First-principles data

Calculations on cubic GaMnCu2 (space group Fm-3m) (FM configuration) with MS-B86bl yield a largest single-site spin moment (m_max) of 3.882 μ_B.